Simulation summary

Calculations on substitutional Ge on the Al site (Ge_Al) in titanite-type CaAlSiO4F (1 out of 6) with TASK yield a net spin moment of the cell of 1 μB and a largest spin moment on one atom of 0.481 μB. With HSE06, we obtain for Sb substituting for P in BaMnP2Se8 in P-3 (1 in 6) a net spin moment of the cell of 9 μB and a largest spin moment on one atom of 3.817 μB. With PBEsol, we obtain for substitutional vanadium on the W site in tetragonal Al2WO6 in P42/mnm (1 out of 4) (remark: doubtful) a net spin moment of the cell of 0.084 μB and a largest spin moment on one atom of 0.017 μB. Calculations on a neutral Na vacancy in RbNaO in P4/nmm (24-atom cell) with r2SCAN yield a net spin moment of the cell of 1 μB and a largest spin moment on one atom of 0.177 μB. Calculations on a neutral Se interstitial in MnSe in I-4m2 (32-atom cell) with PBEsol yield a net spin moment of the cell of 0.000 μB and a largest spin moment on one atom of 4.074 μB. Calculations on substitutional Cu on the Cd site (Cu_Cd) in orthorhombic CdSnGe2O7 in Imma (1 out of 4) with r2SCAN yield a net spin moment of the cell of 1 μB and a largest spin moment on one atom of 0.690 μB. With MS0, we obtain for substitutional Rb on the Sr site (Rb_Sr) in orthorhombic SrH4N2 in Fddd (1 out of 4) (remark: doubtful) a net spin moment of the cell of 1 μB. Calculations on substitutional As on the Bi site (As_Bi) in mullite-type Bi2Fe4O9 (1 out of 4) with r2SCAN (remark: not the ground state) yield a net spin moment of the cell of 40 μB and a largest spin moment on one atom of 4.072 μB. Calculations on N substituting for O (site 1 of 4) in CuZnP2O7 in C2 (1 in 28) with r2SCAN+rVV10 yield a net spin moment of the cell of 5 μB and a largest spin moment on one atom of 0.755 μB. Calculations on substitutional In on the Fe site (In_Fe) in rhombohedral Rb2FeSe2O6 in R-3m (1 out of 4) with BEEF-vdW yield a net spin moment of the cell of 11 μB and a largest spin moment on one atom of 3.394 μB. Calculations on a neutral missing Al atom (V_Al) (site 6 of 6) in trigonal Al3NP2 in P3m1 (simulation box of 48 atoms) with r2SCAN+SOC (remark: doubtful: the moment doesn't fit the electron count, so bands are partly filled on this k-mesh) yield a net spin moment of the cell of 1.985 μB, a largest spin moment on one atom of 0.438 μB and a largest orbital moment on one atom, in size of 0.000 μB. Calculations on a neutral La vacancy in BaMgLa2O5 in Immm (45-atom cell) with TASK yield a net spin moment of the cell of 2.998 μB and a largest spin moment on one atom of 0.504 μB. With r2SCAN, we obtain for a neutral Al-on-V antisite in VCo9Al2 in P4/mmm (48-atom cell) (remark: doubtful: two programs disagree under PBEsol) a net spin moment of the cell of 46.55 μB. With PBEsol, we obtain for P substituting for O in LiNbO3-type ZnGeO3 in R3c (1 in 24) a net spin moment of the cell of 1 μB and a largest spin moment on one atom of 0.327 μB. With mBJ, we obtain for substitutional O on the N site (O_N) (site 2 of 4) in orthorhombic Ga2Al5N7 in Imm2 (7.14% O-doped) a net spin moment of the cell of 1 μB and a largest spin moment on one atom of 0.038 μB. Calculations on a neutral Bi vacancy (6-fold site) in Ba3Sc2Bi4 in C2/m (27-atom cell) with r2SCAN yield a net spin moment of the cell of 3 μB and a largest spin moment on one atom of 0.779 μB. Calculations on Mo substituting for Mg in MgAl2O4 spinel in Fd-3m (1 in 8) with PBEsol yield a net spin moment of the cell of 4 μB and a largest spin moment on one atom of 2.210 μB. Calculations on substitutional Pd on the Ir site (Pd_Ir) (next to 12 Ir) in cubic CrIr7 in Fm-3m (1 out of 28) with r2SCAN (remark: doubtful) yield a net spin moment of the cell of 7.877 μB. Calculations on substitutional P on the O site (P_O) (4-fold site) in orthorhombic LaLuO3 (lanthanum lutetium oxide) in Pnma (1 out of 24) with r2SCAN yield a net spin moment of the cell of 1 μB and a largest spin moment on one atom of 0.478 μB. With LDA, we obtain for substitutional P on the S site (P_S) in triclinic MoSCl3 in P-1 (1 out of 8) (remark: doubtful: the moment doesn't fit the electron count, so bands are partly filled on this k-mesh) a net spin moment of the cell of 6.009 μB and a largest spin moment on one atom of 0.901 μB. With r2SCAN+rVV10, we obtain for a neutral missing Sc atom (V_Sc) in rhombohedral ScCrS3 in R-3 (simulation box of 30 atoms) a net spin moment of the cell of 15 μB and a largest spin moment on one atom of 2.858 μB. Calculations on substitutional Cd on the Hg site (Cd_Hg) in rhombohedral HgCrF6 in R-3 (1 out of 4) with r2SCAN+rVV10 yield a net spin moment of the cell of 8 μB. Calculations on substitutional La on the Ba site (La_Ba) in hexagonal LiBaP in P-6m2 (1 out of 8) with r2SCAN (remark: doubtful: the moment doesn't fit the electron count, so bands are partly filled on this k-mesh) yield a net spin moment of the cell of 0.872 μB and a largest spin moment on one atom of 0.159 μB. Calculations on Au substituting for Cd (site 1 of 3) in Cd3Zn2S4Te in C2 (1 in 9) with LDA (remark: doubtful) yield a net spin moment of the cell of 0.466 μB and a largest spin moment on one atom of 0.120 μB. With r2SCAN+rVV10, we obtain for substitutional S on the O site (S_O) (next to 1 Fe) in orthorhombic K2NaFeO3 in Cmme (1 out of 12) a net spin moment of the cell of 0.000 μB and a largest spin moment on one atom of 3.683 μB. Calculations on B substituting for Zn (site 2 of 2) in 4H-ZnS in P63mc (1 in 16) with LMBJ (remark: doubtful: the moment doesn't fit the electron count, so bands are partly filled on this k-mesh) yield a net spin moment of the cell of 0.778 μB and a largest spin moment on one atom of 0.156 μB. With r2SCAN-L, we obtain for a neutral missing O atom (V_O) (3-fold site) in orthorhombic MnPt3O6 in Cmmm (simulation box of 30 atoms) (remark: not the ground state; doubtful: the moment doesn't fit the electron count, so bands are partly filled on this k-mesh) a net spin moment of the cell of 13.42 μB and a largest spin moment on one atom of 4.424 μB. With LDA, we obtain for substitutional Cd on the In site (Cd_In) in trigonal InAl5P3Sb3 in P3m1 (1 out of 4) (remark: doubtful) a net spin moment of the cell of 0.007 μB and a largest spin moment on one atom of 0.001 μB. With PBEsol, we obtain for a neutral Mg vacancy (4-fold site) in inverse spinel Mg2TiO4 in Imma (28-atom cell) a net spin moment of the cell of 2 μB and a largest spin moment on one atom of 0.422 μB. Calculations on neutral antisite C on the Cu sublattice (C_Cu) in trigonal Cu2PtC6N8H6 in P-3m1 (simulation box of 69 atoms) with vdW-DF-C09 yield a net spin moment of the cell of 1 μB and a largest spin moment on one atom of 0.809 μB. Calculations on substitutional Cu on the Ti site (Cu_Ti) in L21 TiCo2Al (25% Cu-doped) with r2SCAN (remark: doubtful) yield a net spin moment of the cell of 5.009 μB. With r2SCAN+rVV10, we obtain for Ge substituting for Ga (site 5 of 7) in Ga7AlTe4Se4 in P3m1 (1 in 21) (remark: doubtful) a net spin moment of the cell of 0.498 μB and a largest spin moment on one atom of 0.065 μB.